Calculated properties

Compound; Space group; Theory; Formation energy [eV/atom]
BeB2O4; R-3, rhombohedral; DFT-HSE06; -2.6